Simulation summary

hybrid DFT (HSE06) predicts that a complex of gallium incorporated on the magnesium sublattice and sodium incorporated on the magnesium sublattice in magnesium oxide (Fm-3m, no. 225) (charge -1, spin 1/2, about C2v symmetry, nucleus: Mg with 6 O at 2.03 to 2.12 Å, 4.31 Å from the atom with the most spin, mean of 2 alike) (remark: this charge is never the stable one) has a ²⁵Mg nuclear quadrupole coupling constant of -4.22 MHz, a ηQ of 0.00, a Voronoi spin population of the atom of 0.009 electrons, a local s-channel spin population (PAW-sphere projection) of 0.003 electrons, a p-orbital spin population in the atom's PAW sphere of 0.002 electrons and a d-orbital spin population in the atom's PAW sphere of 0.001 electrons.